Task: estimate the r²SCAN+rVV10 result for C13H16O3 [P2_1].
Answer: volume 8.4 Å³/atom

Q: What does r2SCAN give for Au4Ge [P4/nbm]?
A: The volume is 18.6 Å³/atom.

Task: estimate the r²SCAN+rVV10 result for Sr3Sn2N2 [P21/m].
Answer: volume 24.7 Å³/atom

Task: estimate the r2SCAN result for Co2Ge4Ho3 [C2/m].
Answer: volume 18.4 Å³/atom

Task: estimate the r²SCAN+rVV10 result for Ga2Rb4S5 [P-1].
Answer: volume 28.6 Å³/atom

Q: What does r2SCAN give for BaH6Pd3 [R3]?
A: The volume is 12.0 Å³/atom.

Q: What does r2SCAN give for Cu2LaNdO4 [P-3m1]?
A: The volume is 17.7 Å³/atom.

Task: estimate the r²SCAN+rVV10 result for Sr7Sb3N2 [I4/mmm].
Answer: volume 29.5 Å³/atom

Q: What does r2SCAN give for La6ScY [P4/mmm]?
A: The volume is 35.4 Å³/atom.

Task: estimate the r2SCAN result for NbSiTi [P-62m].
Answer: volume 15.8 Å³/atom

Q: What does r2SCAN give for Nb5Ru6V [Immm]?
A: The volume is 15.3 Å³/atom.

Q: What does r2SCAN give for IrTaTi2 [Ama2]?
A: The volume is 16.0 Å³/atom.

Task: estimate the r2SCAN result for Ca2Ga3GeNi4 [P-4m2].
Answer: volume 16.4 Å³/atom

Task: estimate the r2SCAN result for CuInPdSr [R3m].
Answer: volume 23.8 Å³/atom

Q: What does r²SCAN+U give for CrCuO6Ta [P4_2nm]?
A: The volume is 10.3 Å³/atom.

Q: What does r2SCAN give for AuInPd14 [Amm2]?
A: The volume is 15.4 Å³/atom.

Q: What does r2SCAN give for Ir2Pt6Rh [Fmmm]?
A: The volume is 14.9 Å³/atom.

Task: estimate the r²SCAN+rVV10 result for F2O2Sn3 [Pnma].
Answer: volume 19.9 Å³/atom

Q: What does r²SCAN+rVV10 give for AgAuCs4P2 [C2/m]?
A: The volume is 33.6 Å³/atom.

Q: What does r2SCAN give for Au2InSb [P-6m2]?
A: The volume is 22.9 Å³/atom.

Q: What does r2SCAN give for BaSrGa3 [Cmcm]?
A: The volume is 29.8 Å³/atom.

Task: estimate the r2SCAN result for Ag2InMg4 [R-3m].
Answer: volume 20.9 Å³/atom

Q: What does r2SCAN give for Zr2Co6C [Fm-3m]?
A: The volume is 11.6 Å³/atom.

Task: estimate the r2SCAN result for CrS6Ti3 [R-3].
Answer: volume 17.7 Å³/atom